BaMgBiF (P4/nmm), holes
functional: HSE06 with spin–orbit coupling
maximum PF/τ at 300 K: 5.5 ×10¹⁰ W/(m K² s)
maximum PF/τ at 600 K: 16 ×10¹⁰ W/(m K² s)
maximum PF/τ at 900 K: 28 ×10¹⁰ W/(m K² s)

orthorhombic Sr₂ZnAs₂ (Cmc2₁, No. 36)
functional: r2SCAN and r2SCAN+rVV10
remark: signs depend on the cell's orientation
ionic contribution to the Pockels coefficient r42: -0.38 pm/V
ionic contribution to the Pockels coefficient r13: 0.44 pm/V
ionic contribution to the Pockels coefficient r51: 0.18 pm/V
ionic contribution to the Pockels coefficient r33: -1.33 pm/V
ionic contribution to the Pockels coefficient r23: 0.87 pm/V